Calculated properties

- amorphous-phase InGaZnO4, O atom (bonded to 1 In, 1 Ga and 1 Zn; to 1 In, 1 Ga and 2 Zn without the defect; 2.77 Å from the defect) at interstitial H (charge +1; as a hydroxyl; nearest metals Zn at 2.3 Å, Zn at 2.6 Å, Zn at 2.6 Å, Zn at 2.7 Å and Ga at 2.8 Å): r²SCAN (remark: not checked against measurements; a learned potential made the glass; without the cell's charged background, about 0.2 eV higher per unit of positive charge; with the core hole its sign may differ) initial-state O 1s binding energy relative to the average for oxygen in the defect-free film -0.04 eV, O 1s binding energy shift in the initial-state approximation, relative to the same atom without the defect -0.94 eV